Simulation summary

ordered Mg0.25Hg0.75O in Cmcm by PBEsol → hole mass (harmonic mean over directions) 4.006 m_e
SrAgSCl in P4/nmm, +1.2% uniaxial strain along [001] by AK13 → mean electronic relative permittivity 4.383, long-wavelength refractive index (mean over directions) 2.094
AlB4Sb5 in R3m by r²SCAN → lowest optical phonon at the zone centre (negative if imaginary) 48.42 cm⁻¹
Rb2LiBi in Cmcm by vdW-DF-C09 → lowest optical phonon at the zone centre (negative if imaginary) 41.20 cm⁻¹
Rb2NaAsBr2Cl4 in I4/mmm by HSE06 → volume 30.4 Å³ per atom
CdMg4S4Se in R3m by r²SCAN → hole mass (harmonic mean over directions) 0.518 m_e
Co3TlAl2 in P4/mmm, fixed Co3GeAl2 cell by PBEsol → density of states within about 0.2 eV of the Fermi level 0.610 states/eV per atom
BaBi2S6 in P-31m by LDA → volume 28.4 Å³ per atom